Task: estimate the PBEsol result for the trigonal Si2CGe (11-20) surface (space group P3m1) (6.8 Å film).
Answer: EA 4.39 eV

Task: estimate the HSE06@PBE result for the rhombohedral CdPbSSe (11-20) surface (space group R3m) (6.1 Å film).
Answer: EA 2.90 eV

Q: What does r²SCAN give for a 2D sheet of 1T-TiSe2 (4 layers)?
A: The electron work function is 5.49 eV.

Q: What does PET-OMAD-S (machine-learned potential) give for the rock-salt CdO (1 1 0) surface (5.0 Å film)?
A: The surface energy per unit area is 1.39 J m-2.
When CdO (Fm-3m) is measured, the mean surface energy is 0.5 J/m² (rough surface enthalpy from heat of dissolution of powder, heat of solution calorimetry).

Q: What does PBEsol give for the (010) surface of Ge4SSeTe2 (space group Cm) (10.0 Å film)?
A: The EA is 4.17 eV.

Q: What does MACE-MPA-0 (machine-learned potential) give for orthorhombic Rb2TeBr3Cl3 (space group Fmm2) (remark: doubtful: the cell and its end members may not have kept one structure)?
A: The energy of mixing ΔE_mix (reference states: Rb2TeCl6 and Rb2TeBr6, both in space group Fm-3m) is 2.573 meV atom⁻¹.

Task: estimate the PET-OMat-S+D3(BJ) (machine-learned potential) result for LaN (space group Fm-3m).
Answer: Γ-point frequency of the computational cell's topmost phonon branch 260.9 cm-1

Task: estimate the r2SCAN+D3(BJ) result for a 2D sheet of trigonal ScAgP2S6 (space group P-31c) (1 layer).
Answer: ionization potential 6.36 eV

Task: estimate the PBEsol result for the orthorhombic barium hafnium telluride BaHfTe3 (1 0 0) surface (space group Pnma) (16.1 Å film).
Answer: EA 4.45 eV

Task: estimate the GLLB-SC result for trigonal Ga2SeS (space group P3m1) (remark: doubtful).
Answer: effective mass of electrons 0.20 m_e

Task: estimate the PBE result for rhombohedral Na4BiSb3Se8 (space group R-3m).
Answer: mass per unit volume 5.071 g/cm³, mean nearest-neighbour (NN) spacing 2.951 angstrom, lattice parameter along the a axis 8.420 angstrom, unit-cell edge length c 20.77 angstrom, mean interatomic distance between bismuth and its 6 nearest neighbouring atoms 2.966 angstrom and mean interatomic distance between antimony and its 6 nearest neighbouring atoms 2.918 angstrom

Q: What does PBE give for a neutral interstitial O atom (O_i) in rock-salt InN (32-atom cell, N-rich) (remark: doubtful: it includes the strain energy of another functional's geometry)?
A: The defect formation enthalpy ΔH_f is 0.82 eV.